We ran HSE06 ΔSCF on r²SCAN geometries on the (O_i + Mg_Zn) complex in IGZO (InGaZnO4) (P2/m) (Ga and Zn ordered in rows, charge -2, atom: Ga with 5 O at 1.87 to 1.99 Å, 1.9 Å from the defect) (remark: such values missed their lab check, which had only other elements) and found that its core-level Ga 2p binding-energy shift (relative to the perfect crystal) is -1.04 eV. We ran HSE06 on r²SCAN geometries on a Zn atom (bonded to 5 O; 2.75 Å from the defect) at an O vacancy holding one H (charge +1; as H on metal; the missing O was bonded to 3 In and 1 Zn; nearest metals Zn at 1.9 Å, In at 2.2 Å, In at 2.6 Å, In at 2.7 Å and Zn at 2.7 Å) in amorphous In-Zn oxide (In:Zn = 1:1) (remark: such values missed their lab check; a learned potential made the glass) and found that its quadrupole coupling C_Q of ⁶⁷Zn is -16.6 MHz. When a Si dangling bond with two C back-bonds and one N back-bond near the nitridated SiO2/4H-SiC(11-20) interface (0.6 Å into the 4H-SiC from interface 1, total charge 0, reaction: Si-H + H′2 → Si-H′ + HH′) is calculated with DFT (r2SCAN) (remark: one path at one site in one model; an end point may not be fully relaxed; only H's modes are counted; the same calculation in HSE06 missed its lab check), the zero-point correction to the forward barrier (with hydrogen) is -0.052 eV, the zero-point correction to the forward barrier (with deuterium) is -0.037 eV, the zero-point correction to the reverse barrier (with hydrogen) is -0.069 eV, the zero-point correction to the reverse barrier (with deuterium) is -0.049 eV, the zero-point correction to the reaction energy (with hydrogen) is 0.017 eV and the zero-point correction to the reaction energy (with deuterium) is 0.012 eV. We ran rev-vdW-DF2//r²SCAN+rVV10 on hydroxyl-terminated anatase-phase TiO2(001) carrying 4.7 singly coordinated OH groups per nm², after 4.7 OH groups per nm² were each replaced by one F (periodic surface cell, 1.28 nm² in area) and found that its shift of the vacuum level from the unmodified surface (against the potential deep in the slab) is 0.93 eV. We ran B2GP-PLYP-D3(BJ)//ωB97X-D3(BJ) on the gas-phase DI process e⁻ + Si(SiH3)F2 → 2e⁻ + SiF2⁺ + SiH3 (remark: not checked against measurements) and found that its thermochemical threshold energy at 0 K is 11.87 eV. When one triplet O2 molecule in amorphous SiBCN (hydrogen content 8 at.%, cell composition Si28B24N54C8H10) (site of lowest insertion energy in one supercell, nearest atom of the unperturbed glass 2.52 Å from its center, tightest contact O–H 2.30 Å) is calculated with rev-vdW-DF2 on r²SCAN+rVV10 geometries (remark: not checked against measurements; the glass is a bond-switching model; the search can miss sites where the gas takes an electron or reacts), the solution energy (from the free gas, negative if bound) is -0.25 eV. When Zn(iPr-amd)(C2H5) adsorbed on Cu(111) (iPr-amd: N,N'-diisopropylacetamidinate) is calculated with r²SCAN+rVV10//rev-vdW-DF2 (remark: the same calculation in rev-vdW-DF2 missed its lab check on binding energies; some starts fell apart, so it may be short-lived), the harmonic free energy of adsorption at 10 Pa (200 °C) is -0.45 eV, the harmonic free energy of adsorption at 10 Pa (300 °C) is -0.12 eV and the harmonic free energy of adsorption at 10 Pa (400 °C) is 0.20 eV. We ran transition-state theory on HSE06-D3(BJ)//r²SCAN+rVV10 on the reaction O-H* + MoO2Cl2 → O-MoO2Cl* + HCl at a full inhibitor layer of ethanol (bound by EtOH + OH* → C2H5O* + H2O; 5.4 per nm²), less one molecule per cell, on amorphous Al2O3 with 7.2 OH per nm² (1.11 nm² cell, gas at 10 Pa) (remark: not checked against measurements; one patch of a glass that a learned potential made; the slab has a lower form; with estimated vibrations) and found that its log10 of the rate constant of the reaction from the adsorbed state in s⁻¹ (400 °C) is 9.9.